According to MS-B86bl, V12Ga3Sn (space group Pmmm) has a DOS near EF (about ±0.4 eV) of 1.297 states/eV per atom.
According to r2SCAN, Rb2CuVS4(0 1 0) surface (space group Fddd, #70) (thickness t = 9.9 Å) has a calculated bandgap energy of 0.53 eV.
At the r2SCAN level, a neutral Te vacancy (site 7 of 9) in a sheet of Hf4ZrSTe9 (30-atom cell, from the pure elements) shows an energy of formation of 2.86 eV.
According to r2SCAN, Mg2ZnN2(1 0 0) surface (space group I4/mmm, #139) (thickness t = 7.8 Å) has a calculated bandgap energy of 0.00 eV.
At the HSEsol level, NiCu4Al2(0 1 0) surface (space group Cm, #8) (thickness t = 7.1 Å) shows a calculated bandgap energy of 0.00 eV.
According to PET-OMat-S (machine-learned potential), a neutral N interstitial in CuMn4GaSe8 (space group I-4m2, #119) (pure-element reservoirs, 28-atom supercell) has an energy of formation of 2.27 eV.
According to PBEsol+DMFT, Heusler TiFe2Al(1 1 0) surface (thickness t = 4.1 Å) has a largest screened d-shell local moment in the paramagnetic phase of 0.839 μB, a largest instantaneous d-shell magnetic moment of 1.897 μB and a quasiparticle mass renormalization of 2.087.
According to HSE06, a neutral Cu-on-La antisite in La2Ir3CuP4 (space group P-4m2, #115) (pure-element reservoirs, 30-atom supercell) (remark: doubtful: it includes the strain energy of another functional's geometry) has an energy of formation of 5.01 eV.
According to r2SCAN, Bi at the Ge position (4-fold site) in germanium nitride (space group I41/amd, #141) (sublattice concentration 1/12) has a unit-cell edge length a of 5.914 angstrom, a cell length c of 8.393 angstrom, a mean distance between the dopant and its 4 nearest neighbours of 2.149 angstrom and a relative change in volume per atom of 5.578 %.
At the r²SCAN+D3(BJ) level, As substituting for S (site 1 of 4) in W3SnS4Se4 (space group Pm) (1 in 8) shows a substitution energy of 1.93 eV.
According to PBEsol, the (11-20) surface of NbAu2Ag (space group R3m) (7.3 Å film) has a surface formation energy of 1.53 J m-2.
At the PBEsol level, Bi at the Ta position (site 3 of 3) in Ta3Nb4N7 (space group P3m1, #156) (x_Bi = 16.7%) (remark: doubtful) shows a net magnetic moment of the simulation cell (spin only) of 0.149 μB and a highest spin moment of any atom of 0.024 μB.